{"formula": "TlPd4Sb2As", "sg": "#44", "xc": "r²SCAN", "centre of gravity of the occupied As 4p states with respect to the Fermi energy [eV]": -3.92}
{"formula": "GaBaAs", "sg": "#12", "xc": "r²SCAN+rVV10", "centre of gravity of the occupied As 4s states with respect to the Fermi energy [eV]": -11.01, "As 4p orbital occupancy per atom": 4.2, "centre of gravity of the occupied As 4p states with respect to the Fermi energy [eV]": -2.90}
{"formula": "Zr2Ta4C3As3", "sg": "C2/c", "xc": "r²SCAN", "centre of gravity of the occupied As 4s states with respect to the Fermi energy [eV]": -11.86, "As 4p orbital occupancy per atom": 3.7, "centre of gravity of the occupied As 4p states with respect to the Fermi energy [eV]": -3.89}
{"formula": "Y8Ge3PTe4", "sg": "#166", "xc": "r²SCAN+rVV10", "centre of gravity of the occupied P 3p states with respect to the Fermi energy [eV]": -3.07, "Te 5s orbital occupancy per atom": 1.6, "centre of gravity of the occupied Te 5s states with respect to the Fermi energy [eV]": -12.13, "Te 5p orbital occupancy per atom": 4.6, "centre of gravity of the occupied Te 5p states with respect to the Fermi energy [eV]": -3.77}
{"formula": "Lu2Cs2Sb2S", "sg": "#139", "xc": "r²SCAN+rVV10", "centre of gravity of the occupied Sb 5s states with respect to the Fermi energy [eV]": -8.42, "Sb 5p orbital occupancy per atom": 4.2, "centre of gravity of the occupied Sb 5p states with respect to the Fermi energy [eV]": -1.54, "S 3p orbital occupancy per atom": 4.7, "centre of gravity of the occupied S 3p states with respect to the Fermi energy [eV]": -4.70}
{"formula": "Ga4Cu3Se8", "sg": "#81", "xc": "r²SCAN", "centre of gravity of the occupied Se 4p states with respect to the Fermi energy [eV]": -3.08}
{"formula": "In2CuAsS2", "sg": "#119", "xc": "r²SCAN", "centre of gravity of the occupied As 4s states with respect to the Fermi energy [eV]": -11.18, "As 4p orbital occupancy per atom": 3.8, "centre of gravity of the occupied As 4p states with respect to the Fermi energy [eV]": -3.17, "S 3p orbital occupancy per atom": 4.7, "centre of gravity of the occupied S 3p states with respect to the Fermi energy [eV]": -3.98}
{"formula": "BiY6Sb3Te2", "sg": "#12", "xc": "r²SCAN+rVV10", "centre of gravity of the occupied Te 5p states with respect to the Fermi energy [eV]": -4.32}
{"formula": "Sn4SbTe2S", "sg": "P2/m", "xc": "r²SCAN+rVV10", "centre of gravity of the occupied Sb 5p states with respect to the Fermi energy [eV]": -3.04, "Te 5s orbital occupancy per atom": 1.8, "centre of gravity of the occupied Te 5s states with respect to the Fermi energy [eV]": -11.47, "Te 5p orbital occupancy per atom": 4.3, "centre of gravity of the occupied Te 5p states with respect to the Fermi energy [eV]": -3.01, "S 3p orbital occupancy per atom": 4.6}
{"formula": "hexagonal Ge2Sb2Te5", "sg": "#164", "xc": "r²SCAN+rVV10", "centre of gravity of the occupied Sb 5p states with respect to the Fermi energy [eV]": -4.50, "Te 5s orbital occupancy per atom": 1.8, "centre of gravity of the occupied Te 5s states with respect to the Fermi energy [eV]": -11.79, "Te 5p orbital occupancy per atom": 4.1, "centre of gravity of the occupied Te 5p states with respect to the Fermi energy [eV]": -3.37}
{"formula": "AuLa6S5", "sg": "#12", "xc": "r²SCAN+rVV10", "centre of gravity of the occupied S 3p states with respect to the Fermi energy [eV]": -4.47}
{"formula": "ordered Sn3PTe0.5Se1.5", "sg": "#12", "xc": "r²SCAN+rVV10", "centre of gravity of the occupied Te 5s states with respect to the Fermi energy [eV]": -11.69, "Te 5p orbital occupancy per atom": 4.2, "centre of gravity of the occupied Te 5p states with respect to the Fermi energy [eV]": -3.35, "Se 4p orbital occupancy per atom": 4.5, "centre of gravity of the occupied Se 4p states with respect to the Fermi energy [eV]": -3.31}